DFT results

formula & case & functional & remark & log10 of the prefactor of the reaction from the adsorbed state in s⁻¹ (250 °C) & log10 of the rate constant of the reaction from the adsorbed state in s⁻¹ (250 °C) \\
\hline
a-HfO₂ (6.7 OH/nm²) & reaction Hf(NMe2)4 → HfC8H24N4(H)* (in which the surface's O-H bond parts, with what it took from the surface in brackets; Hf(NMe2)4 = tetrakis(dimethylamido)hafnium) at a full inhibitor layer of imidazole (bound by imidazole + OH* → C3H3N2* + H2O; 3.3 per nm²), less one molecule per cell,, 1.19 nm² cell, gas at 10 Pa & transition-state theory on r2SCAN+rVV10 & not checked against measurements; from a constrained structure, not a true saddle; one patch of a glass that a learned potential made; with estimated vibrations & 9.9 & 12.9 \\
pristine (100) surface of TiN & reaction RuCpEt(CO)2 → Ru(C5H5)Et(CO)* + CO* (RuCpEt(CO)2 = dicarbonyl(cyclopentadienyl)(ethyl)ruthenium) at a full inhibitor layer of acetylacetone (enol) (bound by Hacac → C5H7O2* + ½ H2; 3.4 per nm²), less one molecule per cell,, 1.78 nm² cell, gas at 10 Pa & transition-state theory on r2SCAN+rVV10 & not checked against measurements; an unconfirmed saddle; its electronic state is in doubt; with estimated vibrations & 12.0 & -6.1 \\